Computed values

Task: estimate the transition-state theory on HSE06//r2SCAN+rVV10 with r2SCAN+rVV10's prefactor result for an isolated Ru adatom on monolayer WSe2 under 1.5% biaxial tensile strain (remark: the same calculation in r2SCAN+rVV10 missed its lab check on barriers).
Answer: single-path hopping rate in the most favourable direction at 25 °C 0.088 s⁻¹, single-path hopping rate in the most favourable direction at 100 °C 65 s⁻¹, single-path hopping rate in the most favourable direction at 250 °C 120000 s⁻¹ and single-path hopping rate in the most favourable direction at 400 °C 7.9e+06 s⁻¹

Task: estimate the rev-vdW-DF2 result for the surface reaction CH3C(CH2)CH3* → CH3C(CH)CH3* + H* on aluminum-terminated D023-ZrAl3(110) (remark: this method missed its lab check).
Answer: ETS − EIS, with the adsorbed reactant as initial state 1.32 eV and transition-state energy relative to the gas-phase reactant 0.44 eV

Q: What does r2SCAN+rVV10 on rescaled r2SCAN geometries give for B diffusing interstitially in cubic VC (Fm-3m) (remark: not checked against measurements; run without spin, though r2SCAN would give the crystal moments)?
A: The migration barrier for 3D diffusion without ZPE correction is 2.28 eV and the ZPE-corrected 3D migration barrier (ZPE from r2SCAN) is 2.28 eV.

Q: What does rev-vdW-DF2 give for Al(CH3)2 adsorbed on Al-terminated γ-TiAl(110) precovered with 10.2 CH3 per nm² (1.37 nm² cell) (remark: this method missed its lab check on clean surfaces; the surface itself rearranges; a bond is so stretched that an adsorbate may be little more than its pieces; the layer rearranges into a higher form than its reference, and a lower one may exist; an adsorbed state may be short-lived; the layer has a lower arrangement that the search missed; may include a further rebuilding of the surface)?
A: The formation energy relative to Al(s), CH4(g) and H2(g) is 1.92 eV and the adsorption energy difference from the bare surface (positive if weaker) is 1.37 eV.

Task: estimate the PBEsol on HSE06 geometries result for F_i-O_i in zinc-blende SiGe (F-43m) (an ordered alloy, charge 0, spin 1/2, about Cs symmetry, nucleus: Si with 4 Ge at 2.39 to 2.43 Å and 1 F at 2.70 Å, 6.13 Å from the atom with the most spin, mean of 2 alike) (remark: this charge is never the stable one; sensitive to the k-mesh; the isotropic part lacks core polarization).
Answer: isotropic hyperfine constant a(²⁹Si) -6.28 MHz and anisotropic ²⁹Si hyperfine constant b (A∥ = a + 2b) -2.91 MHz

Task: estimate the HISS result for oxygen interstitial near the heterointerface of an amorphous Al2O3 film on amorphous SiO2 (0.1 Å into the amorphous SiO2 from interface 2, bonded to 1 Al + 1 O at charge +1, bonded to 3 Al at charge -2) (remark: one site in one model; the same calculation in HSE06 missed its lab check).
Answer: Fermi level above the amorphous Al2O3 VBM at which charge states 0 and -2 have equal formation energy 2.22 eV

Task: estimate the GGA-PBEsol result for cubic Ni (Fm-3m) (in shear on (110) along [001], other stresses relaxed).
Answer: interatomic distance of the Ni-Ni neighbours stretched most by the load at 0% strain in shear 2.450 Å, interatomic distance of the Ni-Ni neighbours stretched most by the load at 1.4% strain in shear 2.462 Å, interatomic distance of the Ni-Ni neighbours stretched most by the load at 3.5% strain in shear 2.482 Å, interatomic distance of the Ni-Ni neighbours stretched most by the load at 7% strain in shear 2.517 Å, interatomic distance of the Ni-Ni neighbours stretched most by the load at 10.5% strain in shear 2.554 Å and interatomic distance of the Ni-Ni neighbours stretched most by the load at 14% strain in shear 2.594 Å

Q: What does rev-vdW-DF2 give for the band of the Si-Si stretch of SiH2 bonded to two Si (mixed with the Si-Si stretch of SiH3 bonded to Si; one mode per cell) at the reacting site after the step Si2H6(g) → Si2H5* + H* (at an adatom and the nearest rest atom (bare Si and bare Si)) on clean Si(111)-2×2 with adatoms (1.5 nm² cell) (remark: the product may have lower forms)?
A: The average length of the stretching bonds is 2.357 Å.

Q: What does r2SCAN+rVV10 give for one Ne atom in ZnSnO3 (amorphous) (at one cell's lowest site, centred 2.44 Å from the nearest atom of the undisturbed glass, closest contact Ne to O 2.53 Å, at rest) (remark: a learned potential made the glass; the energy may include a settling of the glass)?
A: The net Bader charge of the neon atom is -0.05 e, the max. atomic displ. (host atoms) is 0.42 Å and the distortion energy of the glass matrix is 0.07 eV.

Task: estimate the r2SCAN+rVV10 result for the reaction F(g) → F(surface) on initially bare Ir(100), after adsorbing 3.4 F per nm² (1.18 nm² cell) (remark: this method missed its lab check).
Answer: avg. reaction energy, zero to current coverage -3.93 eV

Task: estimate the HSE06-D3(BJ)//r2SCAN+rVV10 result for the etch reaction SrF2(s) + 2 PEt3(g) → SrF2(PEt3)2(g) of bulk SrF2 (Fm-3m) (remark: only r2SCAN+rVV10 has a lab check's verdict).
Answer: overall reaction energy, normalised to the number of atoms removed 2.92 eV

Q: What does HISS give for a regular Ga-O bond in the near-interface region of SiO2 on the polar surfaces of GaN (0.0 Å into the GaN from interface 1, the Ga face, (0001), of GaN against SiO2, total charge 0, reaction: Ga-O + H2O → Ga-OH + H-O) (remark: one path at one site in one model; not checked against measurements)?
A: The formation energy of the initial state from the neutral site and gas-phase H2O is -1.42 eV and the ETS − E(site⁰) − E(H2O, gas) is -1.25 eV.

Q: What does RPBE//r2SCAN+rVV10 give for the removal of one surface atom as MoBr4(g) on initially clean Mo(211) after adsorption of 8.3 Br atoms per nm² (0.97 nm² cell) (remark: not checked against measurements; an upper bound; r2SCAN+rVV10's magnetism here may be an artefact)?
A: The lowest-energy removal cost among the sites examined, any ligands taken off the surface is 4.91 eV.

Task: estimate the r2SCAN with a full core hole result for an O atom (neighbours Zn at 1.97 Å (which has 4 O), In at 2.07 Å (5 O), Zn at 2.08 Å (5 O)) in a-In-Zn-O (cation ratio In:Zn = 1:5) (defect-free, quenched sample 6, 1 eV broadening, energy scale calibrated to ZnO's measured peak) (remark: not checked against measurements; a learned potential made the glass).
Answer: peak absorption cross section at the oxygen K edge (1st peak out of 3) 0.93 Mb, cross section at the 2nd of 3 maxima in the O K-edge NEXAFS 0.78 Mb and maximum cross-section of the 3rd of 3 peaks in the O K-edge absorption spectrum 0.36 Mb

Task: estimate the optB88-vdW//rev-vdW-DF2 result for SiH3 adsorbed on Si-terminated NiSi2(111) precovered with 5.2 CH2CHCH2 per nm² (1.15 nm² cell) (remark: the same calculation in rev-vdW-DF2 missed its lab check on clean surfaces; the surface itself rearranges; the layer has a lower arrangement that the search missed; the search may have missed a lower arrangement of the layer).
Answer: E_form using SiH4 gas and H2 gas as references -0.11 eV and adsorption energy difference from the bare surface (positive if weaker) 0.56 eV

Task: estimate the LAK on r2SCAN geometries result for a Ga atom (bonded to 4 O; 3.66 Å from the defect) at an O vacancy holding two H (charge +2; as one H on metal and a hydroxyl; the missing O was bonded to 1 In and 2 Zn; nearest metals Zn at 1.9 Å, Zn at 2.0 Å, In at 2.1 Å, In at 3.3 Å and Ga at 3.4 Å) in a-In–Ga–Zn–O with cation ratio In:Ga:Zn = 3:1:2 (remark: such values missed their lab check; a learned potential made the glass).
Answer: ⁷¹Ga quadrupole coupling constant (C_Q) -9.8 MHz